First-principles data

Crystal; Symmetry; Case; Theory; Remark; Result; measured
Ta3NbO10; Pmm2; [001] axis strained by +4.5%, remaining dimensions unchanged; GGA-PBE; -; "hole effective mass (harmonic mean over directions) 2.142 m₀; strain energy 21.58 meV per atom; uniaxial tensile stress (negative in compression) 7.490 GPa"; -
Lu3La3Ga2O10; Fmm2; -; r²SCAN; -; hole effective mass (harmonic mean over directions) 0.979 m₀; -
tetragonal BaTiO3; P4mm; -2.4% biaxial strain in the (110) plane; GGA-PBEsol; -; hole effective mass (harmonic mean over directions) 1.159 m₀; -
SrCaAsI; Pmm2; -; DFT-LDA; -; hole effective mass (harmonic mean over directions) 0.831 m₀; -
ZrSn2S6; C2/m; -0.75% (001) biaxial strain; DFT-LDA; -; hole effective mass (harmonic mean over directions) 1.067 m₀; -
6H-silicon carbide; -; +2.4% (11-20) biaxial strain; GGA-PBE; -; hole effective mass (harmonic mean over directions) 0.636 m₀; unstrained SiC (6H, P63mc): hole mass = 1 m_e (single overall value)
La2YLuO6; Pm; -; MS2; doubtful; hole effective mass (harmonic mean over directions) 7.340 m₀; -
Al2PSb; R3m; [0001] axis strained by -3%, remaining dimensions unchanged; WC; -; hole effective mass (harmonic mean over directions) 0.226 m₀; -
Ba2ZrTiO6; Pmm2; -3% (001) biaxial strain; PW91; doubtful; hole effective mass (harmonic mean over directions) 1.357 m₀; -
SrMgTi2O6; I-42m; -; GGA-PBEsol; -; hole effective mass (harmonic mean over directions) 1.070 m₀; -
Hf2ZrTiO8; I-42m; -; GGA-PBE; -; hole effective mass (harmonic mean over directions) 1.661 m₀; -
CdSnBr6; -; nanosheet, in the unit cell of ZnSnBr6; GGA-PBE; doubtful; hole effective mass (harmonic mean over directions) 1.764 m₀; -
In2Al2BN5; R3m; -; vdW-DF-cx; -; hole effective mass (harmonic mean over directions) 0.477 m₀; -
beta-tridymite silica; P6_3/mmc; -; GGA-PBE; doubtful; hole effective mass (harmonic mean over directions) 1.502 m₀; -
BiTaCl8; P2; -; r²SCAN; -; hole effective mass (harmonic mean over directions) 1.813 m₀; -
h-boron nitride; P6_3/mmc; [0001] axis strained uniaxially by +2%; GLLB-SC; doubtful; hole effective mass (harmonic mean over directions) 1.461 m₀; -
sodalite-type tetracalcium trialuminate; -; -1% (001) biaxial strain; GGA-PBE; doubtful; hole effective mass (harmonic mean over directions) 6.088 m₀; -
indium metaphosphate; Cc; -; r²SCAN; doubtful; hole effective mass (harmonic mean over directions) 3.328 m₀; -
PbSn3O4; Cm; -; GLLB-SC; -; hole effective mass (harmonic mean over directions) 1.885 m₀; -
Mg4SSeTe2; P-42m; -; r²SCAN; doubtful; hole effective mass (harmonic mean over directions) 0.655 m₀; -
ScGaAl2O6; R3; -; TPSS; -; hole effective mass (harmonic mean over directions) 1.671 m₀; -
HfZrSeS3O2; -; nanosheet, biaxially strained in plane by -1%; GGA-PBE; -; "hole effective mass (harmonic mean over directions) 0.362 m₀; strain energy 1.952 meV per atom; avg. in-plane σ2D (tension > 0) -1.329 N/m"; -
alpha-sodium disulfide; -; +0.8% (0001) biaxial strain; PBE+D3(BJ); -; hole effective mass (harmonic mean over directions) 1.086 m₀; -
ScAlP2; P3m1; in the unit cell of GaAlP2; MS2; -; hole effective mass (harmonic mean over directions) 1.729 m₀; -
SbBN2; R3; -; PBE+D3(BJ); doubtful; hole effective mass (harmonic mean over directions) 3.221 m₀; -
In2ClBr; -; nanosheet, biaxially strained in plane by +3%; WC; -; hole effective mass (harmonic mean over directions) 0.599 m₀; -
MgSn5O6; Cm; [010] axis strained uniaxially by +0.8%; r²SCAN; -; "hole effective mass (harmonic mean over directions) 0.857 m₀; strain energy 0.562 meV per atom; uniaxial tensile stress (negative in compression) 1.490 GPa"; -
Ge6SeTe5; Cm; (001) plane strained biaxially by +2%, remaining dimensions unchanged; r²SCAN; -; "hole effective mass (harmonic mean over directions) 0.257 m₀; strain energy 4.575 meV per atom; direction-averaged in-plane stress σip (positive for tension) 1.375 GPa"; -
Sn2SSe; Amm2; in the unit cell of Pb2SSe; r2SCAN+rVV10; doubtful; hole effective mass (harmonic mean over directions) 0.241 m₀; -
BaMgTe2O7; Ama2; +1.5% uniaxial strain along [100]; GGA-PBE; doubtful; hole effective mass (harmonic mean over directions) 1.980 m₀; -
CdZn2In2O6; R3m; -; r²SCAN; -; hole effective mass (harmonic mean over directions) 1.334 m₀; -
LiICl2; R-3m; -; SCAN; -; hole effective mass (harmonic mean over directions) 1.505 m₀; -